Calculated properties

Crystal, Symmetry, Functional, Remark, "Energy of mixing ΔE_mix (reference states: SiO2 and GeO2, both in space group P41212) [meV atom⁻¹]"
SiGeO4, C222_1, DFT (PBEsol), doubtful: it includes the strain energy of another functional's geometry, 13.35
SiGe3O8, C2, DFT (PBE), -, 7.832